At the r2SCAN meta-GGA level, GaGeSiP in R3m shows a calculated band gap of 1.09 eV. At the r²SCAN+rVV10 level, Zn(IO₃)₂ (zinc iodate) in P3 shows a net spin moment of 0.00 μ_B/atom.